With LAK on r2SCAN geometries, we obtain for an In atom (bonded to 6 O; 2.44 Å from the defect) at interstitial H (charge +1; as a hydroxyl; nearest metals In at 2.4 Å, Zn at 2.5 Å, Zn at 2.6 Å, In at 2.6 Å and Ga at 2.7 Å) in amorphous InGaZnO4 (remark: such values missed their lab check, which had only other elements; a learned potential made the glass) a quadrupole coupling C_Q of ¹¹⁵In of -180 MHz.